r2SCAN meta-GGA predicts that Fe7Ni5 (space group #123) has a bulk elastic modulus of 188 GPa.
r2SCAN meta-GGA gives the (211) facet of MgHg2 (space group #139) a vacuum work function of 4.02 eV.
r2SCAN+rVV10 predicts that Ca3SnSe4 (space group #221) has a mass density of 4.42 g cm⁻³ and a cohesive energy (E_coh) of 4.47 eV atom⁻¹.
RPBE gives the (103) facet of La3Co4Si4 (space group #71) (slab: large) a DFT-RPBE adsorption energy E_ads of Cl of -2.238 eV.
DFT (PBEsol) gives the (0001) facet of BaCu2Ga (space group #166) a surface energy of 0.76 J/m^2.
r2SCAN meta-GGA predicts that KNaLaNbO5 (space group #129) has a mass density of 4.47 g cm⁻³, a decomposition energy (negative if stable) of -23 meV atom⁻¹ and a cohesive energy (E_coh) of 5.87 eV atom⁻¹.
r2SCAN+rVV10 predicts that Ga5As3Te3 (space group #8) has a theoretical E_g^dir of 0.53 eV.
r2SCAN+rVV10 gives the (103) surface of Hf2Ag (space group I4/mcm) a vacuum work function of 3.73 eV.
r2SCAN meta-GGA predicts that Ti2FeIrSb2 (space group #160) has an atomic volume of 18.6 Å3/atom.
r2SCAN meta-GGA predicts that the (112) facet of LaCo2GeC (space group #63) has an E_ad of H using r²SCAN of -1.027 eV, an adsorption energy of CO calculated with the r²SCAN functional of -2.69 eV and a r²SCAN adsorption energy difference ΔE_H − ΔE_CO of 1.66 eV.
r2SCAN meta-GGA predicts that rhombohedral PbNb2O6 (space group #160) has a heat of formation of -2.60 eV atom⁻¹.
r2SCAN+U predicts that Ca8La8Co7InNb8O48 (space group #1) has a heat of formation of -3.04 eV atom⁻¹.
r2SCAN meta-GGA gives CeGa4 (space group Imma) a largest atomic magnetic moment of 0.88 μB, a J_s of 0.00 T, an abs((N_↑ − N_↓)/(N_↑ + N_↓)) at E_F of 0.00 % and an energy by which FM order is favored over the best competing order of -11 meV per magnetic atom.
r2SCAN meta-GGA gives Sr3Ga2O6 (space group #139) an atomic volume of 13.6 Å3/atom.
r2SCAN+rVV10 gives the (001) surface of Ra2WO5 (space group Pnma) an electron affinity (semilocal DFT) of 0.69 eV and an ionization potential (semilocal DFT) of 3.85 eV.
HSE06 hybrid DFT gives Ca7Ge3N2 (space group #139) a theoretical band gap of 0.00 eV.